First-principles data

- a-SiO2 surface at a coverage of 4.1 F nm⁻², etch step (*O)3SiF + HF(g) → (*O)2SiF2 + *OH (HF breaking the Si-O back bond), reacting Si: initial d(Si-F) = 1.56 Å, d(Si-O) = 1.61, 1.62, 1.64 Å, 1.64 Å bond broken, 1.45 nm² supercell: r2SCAN+rVV10 (remark: one edge is a state of the slab's back; one patch of a glass that a learned potential made; one site of one small amorphous model; the surface is metastable, as it has a lower form) highest occupied level of the slab (before the step, relative to vacuum) -8.84 eV, lowest unoccupied level of the slab (before the step, relative to vacuum) -2.35 eV